Compound; System; Method; Remark; Result
pristine Mo(110) slab; "band of the antisymmetric deformation of CH3 bonded to three Mo (mixed with the umbrella of CH3 bonded to three Mo; the lower in wavenumber of 2 such; one mode per cell) at the reacting site after the step AlMe2(OiPr) → AlMe(OiPr)* + Me*, 1.1 nm² per periodic cell"; r²SCAN+rVV10; "such values missed their lab check in r2SCAN+rVV10; the product may have lower forms"; "harm. freq. 1294 1/cm; harmonic wavenumber after deuteration (H → D) 953 1/cm"
gaseous Co(Me-amd)2; Me-amd: N,N'-dimethylacetamidinate; ωB97M-V//ωB97X-D3(BJ); -; energy of the doublet relative to the quartet 30.2 kJ/mol
amorphous gallium zinc oxide with an atomic Ga:Zn ratio of 2:1; O atom (neighbours Ga at 1.85 Å (which has 4 O), Ga at 1.88 Å (4 O), Zn at 1.97 Å (4 O)), quenched sample #8, defects: none, rearranged to lower energy, broadening: 1 eV, energy calibration: measured ZnO peak; r²SCAN with a full core hole; "such values missed their lab check; a learned potential made the glass"; "X-ray absorption onset E_onset at the O K edge (0.25 Mb criterion) 532.88 eV; centroid energy of the O K-edge absorption spectrum between 528 and 548 eV 538.63 eV; oxygen K-edge absorption peak energy (1st of 2 peaks) 534.1 eV; energy position of oxygen K-edge XANES peak 2 of 2 545.1 eV"
an extra Co atom in amorphous GeS2; Fermi level at mid-gap; PBEsol on r²SCAN geometries; "not checked against measurements; a learned potential made the glass; the guest binds to a flaw of the glass in some cells; this method may prefer other sites"; energetically favoured charge state 0.00 e